Simulation summary

- bare Ir(111), ordered monolayer of the phosphonic acid C11H25O3P (R-PO(OH)2 → RPO3H* + ½ H2, R = undecyl): r²SCAN+rVV10 on rev-vdW-DF2 geometries (remark: not checked against measurements; a thicker slab probably binds a little more strongly; a small difference, which magnifies errors) reaction energy per added molecule (on going from 3.93 to 4.49 per nm², negative if favourable) -2.4 eV, reaction energy per added molecule (on going from 4.49 to 5.24 per nm², negative if favourable) -2.0 eV
- Ga on As's site near the interface of Al2O3 on In0.5Ga0.5As(110), 9.1 Å into the In0.5Ga0.5As from interface 2, the lower (110) face of In0.5Ga0.5As against Al2O3, at a site bonded to 2 Ga + 2 In: HSE (remark: one site in one model) net spin moment (charge state -2) 0.00 μB, length of the Ga atom's shortest bond, to Ga (charge state -2) 2.390 Å, intrinsic atomic orbital (IAO) charge of the Ga atom (charge state -2) -0.46 e
- amorphous In-Ga-Zn oxide (In:Ga:Zn = 2:3:1), O atom (bonded to 3 In and 1 Zn; 3.93 Å from the defect) at an O vacancy holding one H (charge +1; as H on metal; the missing O was bonded to 1 In, 1 Ga and 1 Zn; nearest metals In at 1.7 Å, Zn at 2.1 Å, Ga at 2.4 Å, In at 3.2 Å and In at 3.4 Å): HSE06 on r²SCAN geometries (remark: such values missed their lab check; a learned potential made the glass; includes a lasting rearrangement of the glass) quadrupole coupling C_Q of ¹⁷O -4.18 MHz
- α-cristobalite SiO$_2$(101) with 4.9 F per square nanometre, onto which 0.6 HF per square nanometre were added, recoil ejection of OH from the surface, 8.219 eV center-of-mass recoil of OH along the outward normal, with its O atom 0.61 Å below the highest atom and 1 O-Si bond to the substrate, cell area 1.63 nm², T = 0 K, one trajectory: r²SCAN molecular dynamics magnetic moment within the OH's atomic spheres (at 5.74 fs) 0.00 μB, magnetic moment within the OH's atomic spheres (at 12.31 fs) 0.00 μB, magnetic moment within the OH's atomic spheres (at 20.28 fs) 0.00 μB, magnetic moment within the OH's atomic spheres (at 31.49 fs) 0.53 μB, magnetic moment within the OH's atomic spheres (at 47.81 fs) 0.68 μB, magnetic moment within the OH's atomic spheres (at 70.31 fs) 0.73 μB